DFT results

Formula; Case; Theory; Remark; Energy relative to AbBcBbA BcCaCcB stacking [meV per unit cell]; Interlayer spacing between the facing atomic planes [Å]
bilayer WSi₂N₄ with parallel layers, slid halfway from AbBcBbA BcCaCcB toward AbBcBbA CaAbAaC stacking; at +4% biaxial strain, sites lettered from the bottom, anions in capitals; rev-vdW-DF2; not checked against measurements; 16.21; 3.076
bilayer of WSiGeN4 (N-Ge-N-W-N-Si-N from the bottom) on WSiGeN4 (N-Si-N-W-N-Ge-N from the bottom) in AbBcBbA AbBcBbA stacking; sites lettered from the bottom, anions in capitals; r2SCAN+rVV10; not checked against measurements; 74.67; 3.391
bilayer MoGe₂N₄ with parallel layers, slid halfway from AbBcBbA BcCaCcB toward AbBcBbA CaAbAaC stacking; sites lettered from the bottom, anions in capitals; optB86b-vdW; not checked against measurements; 15.03; 2.962